compound; case; method; result
P42/nmc tetragonal modification of Hf₀.₅Zr₀.₅O₂; fully relaxed, single Hf₁₆Zr₁₆O₆₄ SQS; r2SCAN+rVV10; "Q_Bader(Hf), mean 2.74 e; Q_Bader(Zr), mean 2.70 e; Q_Bader(O), mean -1.36 e"
non-polar orthorhombic (Pbcn) HfO2; clamped to the polar phase's (001) plane at -3% biaxial strain, in its own lowest orientation; r2SCAN+rVV10; "Q_Bader(Hf), mean 2.73 e; Q_Bader(O), mean -1.37 e"